[r2SCAN+rVV10] Ge2OF2 [C2/m, No. 12]: density of states effective mass for electrons = 2.8 mₑ, Nc at 300 K = 1.1e+20 cm^-3, CB1–CB2 separation = 0.22 eV, effective hole mass = 1.1 mₑ, density-of-states mass md* for holes = 2.6 mₑ, effective density of states for holes at T = 300 K = 1.1e+20 cm^-3
[DFT-r2SCAN] Cu2Cd3P10 [R3m, No. 160]: density of states effective mass for electrons = 0.57 mₑ, Nc at 300 K = 1.1e+19 cm^-3, CB1–CB2 separation = 0.80 eV, effective hole mass = 0.52 mₑ, density-of-states mass md* for holes = 2.0 mₑ, effective density of states for holes at T = 300 K = 7.2e+19 cm^-3
[DFT-r2SCAN] Cs2PdIrO4 [Amm2, No. 38]: density of states effective mass for electrons = 28 mₑ, Nc at 300 K = 3.6e+21 cm^-3, ΔE to next CB (same spin) = 0.02 eV, effective hole mass = 3.3 mₑ, density-of-states mass md* for holes = 11 mₑ, effective density of states for holes at T = 300 K = 9.3e+20 cm^-3
[r2SCAN+rVV10] Tl3CeSm2S6 [C2/m]: density of states effective mass for electrons = 5.4 mₑ, Nc at 300 K = 3.2e+20 cm^-3, ΔE to next CB (same spin) = 0.00 eV, energy separation to the opposite-spin conduction band minimum = 0.17 eV, density-of-states mass md* for holes = 20 mₑ, effective density of states for holes at T = 300 K = 2.2e+21 cm^-3
[r2SCAN+rVV10] K2CdGeSe4 [I-4, No. 82]: density of states effective mass for electrons = 0.31 mₑ, Nc at 300 K = 4.3e+18 cm^-3, CB1–CB2 separation = 1.92 eV, effective hole mass = 0.85 mₑ, density-of-states mass md* for holes = 0.87 mₑ, effective density of states for holes at T = 300 K = 2e+19 cm^-3
[r2SCAN+rVV10] Tl3Er2YSe6 [C2/m, No. 12]: density of states effective mass for electrons = 2.5 mₑ, Nc at 300 K = 1e+20 cm^-3, CB1–CB2 separation = 0.02 eV, effective hole mass = 0.28 mₑ, density-of-states mass md* for holes = 0.31 mₑ, effective density of states for holes at T = 300 K = 4.3e+18 cm^-3
[r2SCAN+rVV10] C11H14N2O4S [P21]: density of states effective mass for electrons = 4.8 mₑ, Nc at 300 K = 2.6e+20 cm^-3, CB1–CB2 separation = 0.00 eV, effective hole mass = 5.6 mₑ, density-of-states mass md* for holes = 4.8 mₑ, effective density of states for holes at T = 300 K = 2.6e+20 cm^-3
[DFT-r2SCAN] Nb2Ru3Ge2 [R3m, No. 160]: density of states effective mass for electrons = 0.71 mₑ, Nc at 300 K = 1.5e+19 cm^-3, CB1–CB2 separation = 0.89 eV, effective hole mass = 0.61 mₑ, density-of-states mass md* for holes = 1.4 mₑ, effective density of states for holes at T = 300 K = 4.3e+19 cm^-3
[r2SCAN+rVV10] Rb2PdBr4 (rubidium tetrabromopalladate(II)) [P4/mmm, No. 123]: density of states effective mass for electrons = 1.4 mₑ, Nc at 300 K = 4.1e+19 cm^-3, CB1–CB2 separation = 4.05 eV, effective hole mass = 5.6 mₑ, density-of-states mass md* for holes = 12 mₑ, effective density of states for holes at T = 300 K = 9.8e+20 cm^-3
[r2SCAN+rVV10] C12H15ClN2O2S [P-1, No. 2]: density of states effective mass for electrons = 5.0 mₑ, Nc at 300 K = 2.8e+20 cm^-3, CB1–CB2 separation = 0.17 eV, effective hole mass = 16 mₑ, density-of-states mass md* for holes = 15 mₑ, effective density of states for holes at T = 300 K = 1.4e+21 cm^-3
[r2SCAN+U] LiMn2P3O10 [P21/m]: density of states effective mass for electrons = 0.51 mₑ, Nc at 300 K = 9.1e+18 cm^-3, ΔE to next CB (same spin) = 0.62 eV, effective hole mass = 47 mₑ, density-of-states mass md* for holes = 24 mₑ, effective density of states for holes at T = 300 K = 2.9e+21 cm^-3
[DFT-r2SCAN] K3Ir2H9 [P63/mmc, No. 194]: density of states effective mass for electrons = 2.5 mₑ, Nc at 300 K = 1e+20 cm^-3, CB1–CB2 separation = 0.29 eV, density-of-states mass md* for holes = 43 mₑ, effective density of states for holes at T = 300 K = 7e+21 cm^-3, splitting of the top two valence bands = 0.00 eV
[r2SCAN+rVV10] rock-salt lithium iodide: density of states effective mass for electrons = 1.2 mₑ, Nc at 300 K = 3.2e+19 cm^-3, CB1–CB2 separation = 0.88 eV, effective hole mass = 1.0 mₑ, density-of-states mass md* for holes = 6.9 mₑ, effective density of states for holes at T = 300 K = 4.6e+20 cm^-3
[DFT-r2SCAN] half-Heusler ZrRhSb: density of states effective mass for electrons = 3.6 mₑ, Nc at 300 K = 1.7e+20 cm^-3, CB1–CB2 separation = 0.22 eV, effective hole mass = 0.57 mₑ, density-of-states mass md* for holes = 1.9 mₑ, effective density of states for holes at T = 300 K = 6.4e+19 cm^-3
[DFT-r2SCAN] AgAuO2 [P21/c, No. 14]: density of states effective mass for electrons = 1.7 mₑ, Nc at 300 K = 5.4e+19 cm^-3, CB1–CB2 separation = 0.67 eV, effective hole mass = 1.2 mₑ, density-of-states mass md* for holes = 1.4 mₑ, effective density of states for holes at T = 300 K = 4e+19 cm^-3
[r2SCAN+U] Y2MnCrO6 [P21/c, No. 14]: density of states effective mass for electrons = 4.5 mₑ, Nc at 300 K = 2.4e+20 cm^-3, ΔE to next CB (same spin) = 0.00 eV, effective hole mass = 2.8 mₑ, density-of-states mass md* for holes = 6.0 mₑ, effective density of states for holes at T = 300 K = 3.7e+20 cm^-3
[r2SCAN+rVV10] C12H11N5O2S [Pc]: density of states effective mass for electrons = 6.3 mₑ, Nc at 300 K = 3.9e+20 cm^-3, CB1–CB2 separation = 0.00 eV, effective hole mass = 4.2 mₑ, density-of-states mass md* for holes = 3.5 mₑ, effective density of states for holes at T = 300 K = 1.7e+20 cm^-3
[DFT-r2SCAN] Sr2LaSbO6 [R-3]: density of states effective mass for electrons = 0.46 mₑ, Nc at 300 K = 7.8e+18 cm^-3, CB1–CB2 separation = 0.86 eV, effective hole mass = 3.4 mₑ, density-of-states mass md* for holes = 7.9 mₑ, effective density of states for holes at T = 300 K = 5.5e+20 cm^-3
[DFT-r2SCAN] Ho3ReO7 [C2221, No. 20]: density of states effective mass for electrons = 5.2 mₑ, Nc at 300 K = 3e+20 cm^-3, ΔE to next CB (same spin) = 0.63 eV, effective hole mass = 3.1 mₑ, density-of-states mass md* for holes = 3.3 mₑ, effective density of states for holes at T = 300 K = 1.5e+20 cm^-3
[r2SCAN+rVV10] Cs2NbOCl5 [I4mm]: density of states effective mass for electrons = 2.8 mₑ, Nc at 300 K = 1.2e+20 cm^-3, CB1–CB2 separation = 1.48 eV, effective hole mass = 3.1 mₑ, density-of-states mass md* for holes = 4.7 mₑ, effective density of states for holes at T = 300 K = 2.5e+20 cm^-3
[DFT-r2SCAN] PbCd(SeO3)2 [R-3, No. 148]: density of states effective mass for electrons = 0.86 mₑ, Nc at 300 K = 2e+19 cm^-3, CB1–CB2 separation = 0.77 eV, effective hole mass = 4.9 mₑ, density-of-states mass md* for holes = 10 mₑ, effective density of states for holes at T = 300 K = 8.3e+20 cm^-3
[r2SCAN+U] Li6NiBr8 [Fm-3m, No. 225]: density of states effective mass for electrons = 4.3 mₑ, Nc at 300 K = 2.2e+20 cm^-3, ΔE to next CB (same spin) = 0.04 eV, effective hole mass = 2.2 mₑ, density-of-states mass md* for holes = 3.1 mₑ, effective density of states for holes at T = 300 K = 1.3e+20 cm^-3
[r2SCAN+rVV10] NaAgRe2O8 [C2/m]: density of states effective mass for electrons = 6.0 mₑ, Nc at 300 K = 3.7e+20 cm^-3, CB1–CB2 separation = 0.24 eV, effective hole mass = 5.4 mₑ, density-of-states mass md* for holes = 7.9 mₑ, effective density of states for holes at T = 300 K = 5.5e+20 cm^-3
[r2SCAN+U+rVV10] PbMnBr6 [P-31m, No. 162]: density of states effective mass for electrons = 10 mₑ, Nc at 300 K = 7.9e+20 cm^-3, ΔE to next CB (same spin) = 0.00 eV, energy separation to the opposite-spin conduction band minimum = 2.17 eV, effective hole mass = 1.0 mₑ, density-of-states mass md* for holes = 1.4 mₑ
[DFT-r2SCAN] Ag5SbO5 [C2/m, No. 12]: density of states effective mass for electrons = 0.92 mₑ, Nc at 300 K = 2.2e+19 cm^-3, CB1–CB2 separation = 2.54 eV, effective hole mass = 5.2 mₑ, density-of-states mass md* for holes = 12 mₑ, effective density of states for holes at T = 300 K = 1.1e+21 cm^-3
[DFT-r2SCAN] CdZnS2 [R3m, No. 160]: density of states effective mass for electrons = 0.18 mₑ, Nc at 300 K = 1.9e+18 cm^-3, CB1–CB2 separation = 1.71 eV, effective hole mass = 0.79 mₑ, density-of-states mass md* for holes = 1.8 mₑ, effective density of states for holes at T = 300 K = 5.9e+19 cm^-3
[DFT-r2SCAN] Ca2SiS8O28 [P21/c]: density of states effective mass for electrons = 0.76 mₑ, Nc at 300 K = 1.7e+19 cm^-3, CB1–CB2 separation = 0.39 eV, effective hole mass = 9.8 mₑ, density-of-states mass md* for holes = 11 mₑ, effective density of states for holes at T = 300 K = 9.6e+20 cm^-3
[DFT-r2SCAN] NaRa4B3N6 [Im-3m]: density of states effective mass for electrons = 0.31 mₑ, Nc at 300 K = 4.4e+18 cm^-3, CB1–CB2 separation = 0.62 eV, effective hole mass = 1.1 mₑ, density-of-states mass md* for holes = 2.2 mₑ, effective density of states for holes at T = 300 K = 8.1e+19 cm^-3
[DFT-r2SCAN] Sr3CdPtO6 [R-3c]: density of states effective mass for electrons = 0.49 mₑ, Nc at 300 K = 8.6e+18 cm^-3, CB1–CB2 separation = 0.10 eV, effective hole mass = 2.1 mₑ, density-of-states mass md* for holes = 4.6 mₑ, effective density of states for holes at T = 300 K = 2.5e+20 cm^-3
[r2SCAN+rVV10] Rb2Hg2SnTe4 [C2/m, No. 12]: density of states effective mass for electrons = 0.72 mₑ, Nc at 300 K = 1.5e+19 cm^-3, CB1–CB2 separation = 0.44 eV, effective hole mass = 0.71 mₑ, density-of-states mass md* for holes = 2.8 mₑ, effective density of states for holes at T = 300 K = 1.2e+20 cm^-3
[DFT-r2SCAN] Ba3PoO6 [P21/c, No. 14]: density of states effective mass for electrons = 0.73 mₑ, Nc at 300 K = 1.6e+19 cm^-3, CB1–CB2 separation = 0.18 eV, effective hole mass = 5.5 mₑ, density-of-states mass md* for holes = 9.6 mₑ, effective density of states for holes at T = 300 K = 7.5e+20 cm^-3
[DFT-r2SCAN] KCuThS3 [Cmcm, No. 63]: density of states effective mass for electrons = 1.2 mₑ, Nc at 300 K = 3.1e+19 cm^-3, CB1–CB2 separation = 0.20 eV, effective hole mass = 2.1 mₑ, density-of-states mass md* for holes = 3.6 mₑ, effective density of states for holes at T = 300 K = 1.7e+20 cm^-3